Within ωB97M-V//ωB97X-D3(BJ), the gas-phase dissociation CH2OH⁺ → CH2⁺ + OH (parent molecule: hydroxymethyl radical) (remark: not checked against measurements) is found to have a dissociation energy at 0 K of 7.36 eV.
An In atom (bonded to 5 O; 3.55 Å from the defect) at an O vacancy holding one H (charge +1; as H on metal; the missing O was bonded to 2 In and 2 Zn; nearest metals Zn at 1.9 Å, In at 2.1 Å, In at 2.9 Å, Zn at 3.1 Å and Ga at 3.1 Å) in amorphous indium gallium zinc oxide with an atomic ratio of In:Ga:Zn = 3:1:2 was studied in r²SCAN (remark: such values missed their lab check, which had only other elements; a learned potential made the glass), where its quadrupole coupling C_Q of ¹¹⁵In equals 179 MHz and its field-gradient asymmetry η equals 0.77.
wurtzite AlN with 16.7% Y on the cation sublattice ((0001) layer biaxially strained by -2%, one Al40Y8N48 quasirandom cell, no configurational averaging) was studied in LDA (remark: not checked against measurements), where its longitudinal sound speed along c at open circuit equals 9.37 km/s.
cleavage of fluorine from surface-bound AlHF2, with AlHF and F both staying adsorbed, on Al3Ta(110) terminated by aluminum was studied in rev-vdW-DF2 (remark: this method puts whole depositions too far uphill), where its reaction energy (each species adsorbed separately) equals 0.74 eV.
the gas-phase reaction [La(OEt)3]2 → 2 La(OEt)3 was studied in PBE0-D3(BJ) (remark: not checked against measurements), where its dissociation enthalpy at 298 K equals 209.8 kJ/mol and its reaction entropy at 298 K and 1 bar equals 245 J/(mol K).
Within RPBE//rev-vdW-DF2, RhAl(110) slab with Al/Rh termination and an AlCl adsorbate layer (A = 1.01 nm²) (remark: not checked against measurements) is found to have a mean adsorption energy per adsorbate (negative if bound) (1.0 per nm²) of -2.67 eV, a mean adsorption energy per adsorbate (negative if bound) (3.0 per nm²) of -2.67 eV, a mean adsorption energy per adsorbate (negative if bound) (4.0 per nm²) of -2.64 eV, a mean adsorption energy per adsorbate (negative if bound) (4.9 per nm²) of -2.52 eV, a mean adsorption energy per adsorbate (negative if bound) (5.9 per nm²) of -2.46 eV and a mean adsorption energy per adsorbate (negative if bound) (6.9 per nm²) of -2.38 eV.
Hf(NMe2)4 adsorbed on bare rutile SnO2(110) (molecularly adsorbed at 0.78 per nm²) was studied in r2SCAN+rVV10 (remark: the gap nearly closes, so it's sensitive to the cell and method), where its nonlocal dispersion term of the adsorption energy equals -1.25 eV.
Within PBE0-D3(BJ)//ωB97X-D3(BJ), the gas-phase dissociative electron attachment e⁻ + IrF(CO)3 → Ir(CO)3 + F⁻ (remark: not checked against measurements) is found to have a thermochemical threshold energy at 0 K of 1.31 eV.
Within rev-vdW-DF2, the reaction CH3CH2CH2C* → CH3CH2CHC* + H* on Co/Si-terminated CoSi(100) (remark: not checked against measurements) is found to have a reaction energy (each species adsorbed separately) of 0.38 eV.
the cyclo-C(CH2CH3)CH2CH2CH2CH adsorption structure on Ru(10-15) was studied in detailed balance with unit sticking on optB88-vdW//rev-vdW-DF2 (remark: the same calculation in rev-vdW-DF2 missed its lab check on binding energies), where its log10 of the desorption rate constant in s⁻¹ (200 °C) equals -4.2, its log10 of the desorption rate constant in s⁻¹ (300 °C) equals -0.3 and its log10 of the desorption rate constant in s⁻¹ (400 °C) equals 2.4.
AlN in No. 186 (WZ structure, constant hydrostatic P = 4 GPa, tension ∥ [0001], other σij relaxed, σ and ε referenced to the hydrostatic state at P) was studied in RPBE, where its true tensile stress (at 1% tensile strain) equals 3.20 GPa, its true tensile stress (at 2.5% tensile strain) equals 8.20 GPa, its true tensile stress (at 5% tensile strain) equals 16.6 GPa, its true tensile stress (at 7.5% tensile strain) equals 24.6 GPa, its true tensile stress (at 10% tensile strain) equals 31.7 GPa and its true tensile stress (at 12.5% tensile strain) equals 37.1 GPa.
Substitutional In on the Si site at the 30° Shockley partial dislocation in Si in No. 227 (Burgers vector 1/6⟨112⟩, line along ⟨110⟩, glide plane (111), core structure: glide set, with its core atoms paired along the line, one defect per 15.4 Å of line) was studied in HSE06 on r2SCAN geometries (remark: the same calculation in r2SCAN missed its lab check), where its binding energy to the dislocation (positive if they attract, Fermi level 0.16 eV above the valence band) equals 0.71 eV and its binding energy to the dislocation (positive if they attract, Fermi level 1.11 eV above the valence band) equals 0.52 eV.